First-principles data

- bare W(110), surface W atom (bonded to 10 W, and to W and Cl of the adsorbate; 0.1 Å above the adsorbate-free surface's top heavy atom; one of 4 alike) beside the adsorbed product of the step WCl4* → WCl3* + Cl* (earlier: WCl5 dissociates at its bond to Cl), coverage 0.88 per nm²: r2SCAN on r2SCAN+rVV10 geometries (remark: the product may have lower forms) net Bader charge of the tungsten atom in the ground state 0.28 e, final-state Bader charge of W, including the core-hole charge -0.32 e, range (max − min) of W 4f7/2 shifts over like atoms in the initial-state approximation 0.27 eV
- α-cristobalite SiO2 (101) with silanol number α_OH = 4.9 nm⁻² (single silanols), W atom (in Cl3HSW; bonded to 3 Cl and S, and to O of the surface) of the adsorbed product of the step O-WCl4* + H2S → O-WCl3(SH)* + HCl (earlier: WCl5 binds at O-H and loses Cl as HCl), 0.61 nm⁻² coverage: r2SCAN on r2SCAN+rVV10 geometries (remark: the product may have lower forms) net Bader charge of the tungsten atom in the ground state 2.24 e, final-state Bader charge of W, including the core-hole charge 1.98 e, ground-state spin moment on the tungsten atom 0.79 μB, W local spin moment in the core-ionized state 0.72 μB, Bader electron gain ΔN of the adsorbate in response to core ionization (overestimates the transferred charge) 0.29
- 2H-WSe2 [P63/mmc], Re on W's site next to a vacancy of Se, 2H polytype, at the measured lattice, charge +1: r²SCAN W Bader charge averaged over 2 atoms located 2.5 Å from the center of the defect 0.99 e, Se Bader charge averaged over 2 atoms located 2.6 Å from the center of the defect -0.46 e, q_Bader(Se) for one atom 2.7 Å from the defect center -0.43 e, Se Bader charge averaged over 2 atoms located 3.4 Å from the center of the defect -0.54 e, W Bader charge averaged over 2 atoms located 3.5 Å from the center of the defect 1.10 e, Se Bader charge averaged over 2 atoms located 3.5 Å from the center of the defect -0.42 e
- bare AlN(10-10), W atom (bonded to 6 C) of intact adsorbed W(CO)6, coverage 1.08 per nm²: r2SCAN on r2SCAN+rVV10 geometries (remark: at best metastable, as a reacted form is lower; a bond of the surface opens) net Bader charge of the tungsten atom in the ground state 1.60 e, final-state Bader charge of W, including the core-hole charge 1.30 e, Bader electron gain ΔN of the adsorbate in response to core ionization (overestimates the transferred charge) 0.29
- Rh1 Si1 [Pnma], W diffusion by exchange with a vacancy, Rh sublattice, paired with V_Rh, lattice parameters b < a < c: r²SCAN net Bader charge of the W atom in the transition state 0.37 e, local magnetic moment on W in the transition state 0.23 μB, saddle-point relaxation volume 3.0 Å³, shortest W–Si separation in the transition-state geometry 2.47 Å, shortest W–Rh separation in the transition-state geometry 2.81 Å